Task: estimate the DFT (r2SCAN) result for PtPb<sub>4</sub> (P4/nbm, #125).
Answer: theoretical density 12.33 g/cc, signed distance to the hull of all other phases (positive above) -34 meV atom⁻¹, cohesive energy 3.56 eV atom⁻¹ and total density of states (TDOS) at E<sub>F</sub> 0.47 per eV per atom

Q: What does r2SCAN+rVV10 give for HgThTe4 (P4/nbm)?
A: The theoretical density is 7.24 g/cc, the signed distance to the hull of all other phases (positive above) is 173 meV atom⁻¹ and the cohesive energy is 3.49 eV atom⁻¹.

Experimentally, TbAl3 (hexagonal) has a density of 5.124 g/cm³ (X-ray density).
Task: estimate the DFT (r2SCAN) result for L12 TbAl<sub>3</sub>.
Answer: theoretical density 5.21 g/cc, signed distance to the hull of all other phases (positive above) 32 meV atom⁻¹ and total density of states (TDOS) at E<sub>F</sub> 0.28 per eV per atom

Q: What does DFT (r2SCAN) give for Gd2Ir6B (Fm-3m)?
A: The theoretical density is 17.56 g/cc, the signed distance to the hull of all other phases (positive above) is 31 meV atom⁻¹, the cohesive energy is 6.97 eV atom⁻¹ and the total density of states (TDOS) at E<sub>F</sub> is 0.41 per eV per atom.

Task: estimate the DFT-PBE result for Cs<sub>2</sub>Pt<sub>3</sub>Pb<sub>5</sub> (R-3m, #166).
Answer: theoretical density 7.60 g/cc, signed distance to the hull of all other phases (positive above) 74 meV atom⁻¹, cohesive energy 3.44 eV atom⁻¹ and total density of states (TDOS) at E<sub>F</sub> 1.17 per eV per atom

Q: What does DFT (r2SCAN) give for LaGdAc<sub>2</sub>O<sub>6</sub> (Pm, #6)?
A: The theoretical density is 8.34 g/cc, the signed distance to the hull of all other phases (positive above) is 28 meV atom⁻¹ and the cohesive energy is 6.83 eV atom⁻¹.

Q: What does DFT (r2SCAN) give for MoRhP (Pnma, #62)?
A: The theoretical density is 9.39 g/cc, the signed distance to the hull of all other phases (positive above) is 16 meV atom⁻¹, the cohesive energy is 5.46 eV atom⁻¹ and the total density of states (TDOS) at E<sub>F</sub> is 0.34 per eV per atom.

Q: What does DFT (r2SCAN) give for Ni<sub>4</sub>Al<sub>3</sub>Si<sub>5</sub> (P-43m, #215)?
A: The theoretical density is 4.68 g/cc, the signed distance to the hull of all other phases (positive above) is -8 meV atom⁻¹, the cohesive energy is 4.91 eV atom⁻¹ and the total density of states (TDOS) at E<sub>F</sub> is 0.30 per eV per atom.

Task: estimate the DFT (r2SCAN) result for Ge<sub>2</sub>SiO<sub>6</sub> (C2, #5).
Answer: theoretical density 3.76 g/cc and cohesive energy 5.45 eV atom⁻¹

Q: What does r2SCAN+rVV10 give for ThCoSi (I4<sub>1</sub>md, #109)?
A: The theoretical density is 9.24 g/cc, the signed distance to the hull of all other phases (positive above) is 62 meV atom⁻¹, the cohesive energy is 6.00 eV atom⁻¹ and the total density of states (TDOS) at E<sub>F</sub> is 0.69 per eV per atom.

Q: What does r2SCAN+rVV10 give for Hf<sub>2</sub>AsTe<sub>2</sub> (R3m, #160)?
A: The theoretical density is 8.65 g/cc, the signed distance to the hull of all other phases (positive above) is 34 meV atom⁻¹, the cohesive energy is 5.32 eV atom⁻¹ and the total density of states (TDOS) at E<sub>F</sub> is 0.37 per eV per atom.

Task: estimate the DFT-PBE result for PaPt (Pm-3m, #221).
Answer: theoretical density 16.40 g/cc, signed distance to the hull of all other phases (positive above) 166 meV atom⁻¹, cohesive energy 6.99 eV atom⁻¹ and total density of states (TDOS) at E<sub>F</sub> 2.07 per eV per atom

Task: estimate the r2SCAN+rVV10 result for PbHfSi2O8 (Pmma).
Answer: theoretical density 7.11 g/cc, signed distance to the hull of all other phases (positive above) 56 meV atom⁻¹ and cohesive energy 6.24 eV atom⁻¹

Task: estimate the r2SCAN+rVV10 result for Zr2AlSb3 (P-4m2).
Answer: theoretical density 7.08 g/cc, signed distance to the hull of all other phases (positive above) -18 meV atom⁻¹, cohesive energy 4.69 eV atom⁻¹ and total density of states (TDOS) at E<sub>F</sub> 0.33 per eV per atom

Task: estimate the DFT (r2SCAN) result for Mg<sub>3</sub>Ti<sub>2</sub>O<sub>5</sub> (I4/mmm, #139).
Answer: theoretical density 4.38 g/cc, signed distance to the hull of all other phases (positive above) 97 meV atom⁻¹, cohesive energy 5.68 eV atom⁻¹ and total density of states (TDOS) at E<sub>F</sub> 0.26 per eV per atom

Q: What does r2SCAN+rVV10 give for ThCr2Si2-type BaRh<sub>2</sub>As<sub>2</sub>?
A: The theoretical density is 7.77 g/cc, the signed distance to the hull of all other phases (positive above) is -108 meV atom⁻¹, the cohesive energy is 4.94 eV atom⁻¹ and the total density of states (TDOS) at E<sub>F</sub> is 0.62 per eV per atom.